the reaction cyclo[CH(SiCl3)CHCHCHCH]* → cyclo[CH(SiCl2)CHCHCHCH]* + Cl* on Si-terminated TaSi2(10-12) by optB88-vdW//rev-vdW-DF2 (remark: not checked against measurements) => reaction energy with each species adsorbed separately -0.89 eV
amorphous SiO2 with 4.1 OH per nm², reaction [C4H6O2]H* + RuO4 → [C4H6O2]ORuO2(OH)* at a full inhibitor layer of butanoic acid (bound by nPrCOOH + OH* → C4H7O2* + H2O; 3.4 per nm²), less one molecule per cell,, 1.45 nm² cell by r2SCAN+rVV10 (remark: one patch of a glass that a learned potential made; the slab has a lower form) => Bader partial charge on the reacting C atom in the transition-state structure -0.10 e, Bader partial charge on the reacting H atom in the transition-state structure 0.44 e
the gas-phase dissociative electron attachment e⁻ + AlFCl → AlF + Cl⁻ by B2GP-PLYP-D3(BJ)//ωB97X-D3(BJ) (remark: not checked against measurements) => 0 K thermochemical threshold energy -0.62 eV
dissociative ionization of gas-phase CFCl by electron impact to give CCl⁺ + F + 2e⁻ by B2GP-PLYP-D3(BJ)//ωB97X-D3(BJ) (remark: this method's mean absolute error is over its lab check's limit) => 0 K thermochemical threshold energy 13.73 eV
gaseous MoOF by PBE0-D3(BJ) => Mo-L bond length (L = F donor atom, central Mo) 1.88 Å, Mo-L bond length (L = O donor atom, central Mo) 1.663 Å, IAO atomic charge at the Mo centre 1.08 e, Q_Bader(Mo), central atom 1.54 e
amorphous-phase InGaZnO4, O atom (bonded to 2 In and 2 Zn; 2.72 Å from the defect) at an O vacancy holding one H (charge +1; as H on metal; the missing O was bonded to 3 In and 1 Zn; nearest metals Zn at 1.8 Å, In at 2.1 Å, In at 2.4 Å, In at 2.5 Å and Ga at 3.6 Å) by LAK on r2SCAN geometries (remark: such values missed their lab check; a learned potential made the glass) => C_Q (e²qQ/h) of ¹⁷O -1.82 MHz
gaseous Nb(OMe)2⁺, triplet, cation of: dimethoxoniobium by ωB97M-V//ωB97X-D3(BJ) (remark: the singlet is spin-contaminated, so the true gap is probably about twice this) => electronic energy difference (singlet minus triplet) 0.34 eV
gaseous PBr2, name: phosphorus dibromide by PBE0-D3(BJ)//ωB97X-D3(BJ) (remark: not checked against measurements) => ionisation energy (vertical) 8.62 eV, adiabatic IP 8.49 eV, vertical electron affinity (VEA) 1.50 eV, electron affinity (adiabatic) 1.69 eV, vertical electron detachment energy of the anion 1.82 eV